Computed values

r2SCAN on HSE06 geometries run on C-type yttrium sesquioxide, Ca–Ca defect pair (Ca_Y–Ca_Y), charge -1, spin 1/2, on the Y site with 6 O at a mean 2.28 Å and the Y site with 6 O at a mean 2.28 Å, about C1 symmetry, nucleus: Ca with 6 O at 2.24 to 2.63 Å, part of the defect, 2.63 Å from the atom with the most spin (remark: this charge is never the stable one; the isotropic part lacks core polarization) finished: isotropic hyperfine coupling constant a_iso of ⁴³Ca = 4.67 MHz, anisotropic ⁴³Ca hyperfine constant b (A∥ = a + 2b) = -0.83 MHz
PBEsol on HSE06 geometries run on α-aluminum(III) oxide (space group R-3c), Cu–Ca defect pair (Cu_i–Ca_Al), charge +2, spin 1, about C1 symmetry, nucleus: Ca with 6 O at 2.05 to 2.33 Å, part of the defect, 3.88 Å from the atom with the most spin (remark: the isotropic part lacks core polarization) finished: isotropic hyperfine coupling constant a_iso of ⁴³Ca = -0.12 MHz, anisotropic ⁴³Ca hyperfine constant b (A∥ = a + 2b) = -0.45 MHz
HSE06 run on aluminium nitride, Ca–C defect pair (Ca_Al–C_N), charge -1, spin 1/2, about C3v symmetry, nucleus: Ca with 3 N at 2.19 to 2.20 Å and 1 C at 2.25 Å, part of the defect, 2.25 Å from the atom with the most spin (remark: the isotropic part lacks core polarization) finished: isotropic hyperfine coupling constant a_iso of ⁴³Ca = -62.0 MHz, anisotropic ⁴³Ca hyperfine constant b (A∥ = a + 2b) = -8.17 MHz
PBEsol on HSE06 geometries run on gallium mononitride, Ca–As defect pair (Ca_Ga–As_N), charge 0, spin 1/2, about C3v symmetry, nucleus: Ca with 4 N at 2.19 to 2.50 Å and 1 As at 2.63 Å, part of the defect, 2.63 Å from the atom with the most spin (remark: the isotropic part lacks core polarization) finished: isotropic hyperfine coupling constant a_iso of ⁴³Ca = -9.47 MHz, anisotropic ⁴³Ca hyperfine constant b (A∥ = a + 2b) = -5.01 MHz